Simulation summary

formula	symmetry	case	theory	remark	result
w-Al0.75Sc0.25N:Ga with Ga at 16.7% of cation sites	-	film orientation (0001), 0% biaxial strain, single quasi-random Al28Sc12Ga8N48 supercell, mono-domain	LDA	not checked against measurements	piezoelectric constant e33 2.20 C/m²; piezoelectric constant e31 -0.73 C/m²; piezoelectric constant e15 -0.31 C/m²; piezoelectric constant e31,f of a clamped film -1.91 C/m²
dissociative ionization of gaseous RuH2 into RuH + H⁺ + 2 e⁻ by electron impact	-	-	PBE0-D3(BJ)//ωB97X-D3(BJ)	not checked against measurements	thermochemical threshold energy at 0 K 16.14 eV
alpha-Al2O3	R-3c	interstitial Cu, charge +2, spin 1/2, about Ci symmetry	HSE	-	net spin on all the Al atoms 0.00 electrons; net spin on all the Cu atoms 0.70 electrons; net spin on all the O atoms 0.30 electrons
rutile SnO2	-	Au interstitial defect (Au_i)	r²SCAN	-	distance from the Au atom to its nearest neighbour, O (charge +4) 1.96 Å; distance from the Au atom to its nearest neighbour, O (charge +3) 1.96 Å; distance from the Au atom to its nearest neighbour, O (charge +1) 2.00 Å
gas-phase reaction SbH2(iBu) → SbH + isobutane	-	-	ωB97M(2)//PBE0-D3(BJ)	not checked against measurements	reaction enthalpy at 298 K 67.0 kJ/mol
Si2CN4	Aea2	S at the N position (S_N), at the 8b Wyckoff position with 1 C nearest neighbours, average distance 1.21 Å	r²SCAN with HSE06 band edges	this method missed its lab check	highest stable charge 1 e; lowest stable charge -1 e
bare molybdenum(110)	-	reaction MoCl5 → MoCl5* (between the inhibitors) at a full inhibitor layer of butylamine (bound by BuNH2 → C4H10N* + ½ H2; 5.9 per nm²), less one molecule per cell,, 1.54 nm² periodic slab model	r²SCAN+rVV10	not checked against measurements; the adsorbed precursor is ionized, so this holds only at about one per cell; the top may be a constrained point on the way into the layer	activation barrier (from the adsorbed state) 0.51 eV
free pair of neutral magnesium and lead atoms	-	lowest-energy state found, with respect to the isolated atoms	scalar-relativistic PBE0	not checked against measurements	interaction energy (0.25 Å apart) 9305.0 eV; interaction energy (0.3 Å apart) 5985.2 eV; interaction energy (0.35 Å apart) 4045.0 eV; interaction energy (0.4 Å apart) 2833.7 eV; interaction energy (0.45 Å apart) 2029.4 eV; interaction energy (0.5 Å apart) 1478.4 eV
gas-phase ion-pair formation e⁻ + Sn(hmds) → Sn⁺ + hmds⁻ + e⁻	-	hmds: bis(trimethylsilyl)amido	PBE0-D3(BJ)//ωB97X-D3(BJ)	not checked against measurements	thermochemical threshold energy at 0 K 7.90 eV
C-doped Si3Ge (P-4m2, 6.25% of Ge sites substituted, 7.5×10²⁰ cm⁻³)	-	ordered-alloy model without spin-orbit coupling, periodic arrangement of neutral dopant atoms, undoped bulk r2SCAN cell dimensions	LAK on r²SCAN geometries	not checked against measurements	dopant scattering potential for electrons (rms matrix element times cell volume, between states 0.57 Å⁻¹ apart and 0.21 eV from the band edge) 12 eV Å³
β-Si3N4	P63/m	As on N's site, on the N site with 3 Si neighbours at a mean 1.74 Å, net spin 1 μB at charge +1 and 0 μB at charge 0, in a metastable form at charge +1	r²SCAN	one charge is never the lowest (negative U); such values missed their lab check	effective phonon energy (charge +1, along the +1/0 configuration coordinate) 37 meV; relaxation energy (charge 0, from the geometry of charge +1) 1.36 eV; Huang Rhys factor (charge 0, from the geometry of charge +1) 27; effective phonon energy (charge 0, along the +1/0 configuration coordinate) 46 meV; emission width at 0 K (electron capture at charge +1) 0.56 eV
amorphous In-Ga-Zn oxide (In:Ga:Zn = 4:1:1)	-	O atom (bonded to 3 In and 1 Zn; 2.63 Å from the defect) at an O vacancy holding two H (charge +2; as one H on metal and a hydroxyl; the missing O was bonded to 3 In and 1 Zn; nearest metals Zn at 1.9 Å, In at 2.1 Å, In at 2.2 Å, In at 2.4 Å and In at 3.6 Å)	HSE06 on r²SCAN geometries	such values missed their lab check; a learned potential made the glass	quadrupole coupling C_Q of ¹⁷O 5.39 MHz
substitution of H2PO4⁻ for H2O in aqueous [Ga(H2O)6]³⁺ to form [Ga(H2PO4)(H2O)5]²⁺	-	ligand, in any protonation state: phosphate	PBE0-D3(BJ)/SMD//B3LYP-D4 with no outer waters	the same calculation in ωB97M-V/SMD missed its lab check; the method's mean absolute error on like measurements is 8.8 log units	log10 of the binding constant at 25 °C 11.9
freestanding (011)-oriented monoclinic HfO2 (P21/c) thin film with a thickness of 8 cation layers	-	-1.5% equibiaxial strain, adsorbate-free	r²SCAN+rVV10	not checked against measurements	mean bond length of O bound to 2 cations (at the surface) 2.00 Å; mean Bader charge of O bound to 2 cations (at the surface) -1.25 e; mean bond length of O bound to 3 cations (at the surface) 2.10 Å; mean Bader charge of O bound to 3 cations (at the surface) -1.32 e
bare tungsten(110)	-	bis(cyclopentadienyl)dihydridomolybdenum adsorbed on a full inhibitor layer of acetylacetone (enol) (bound by Hacac → C5H7O2* + ½ H2; 2.7 per nm²), less one molecule per cell,, in-plane cell area 1.48 nm², pressure of the gas 10 Pa	transition-state theory on r²SCAN+rVV10	not checked against measurements; with estimated vibrations	log10 of the equilibrium fractional coverage by the intact molecule, ignoring reactions (250 °C) 0.0
Ru(0001), with a full layer of H in fcc hollows	-	reaction BuSH → SBu* + H* (by S-H scission; BuSH = butanethiol), 1.01 nm² cell	rev-vdW-DF2//r²SCAN+rVV10	r2SCAN+rVV10 missed its lab check on barriers	activation barrier (from the adsorbed state) 0.92 eV; transition-state energy (relative to the separated reactants) 0.36 eV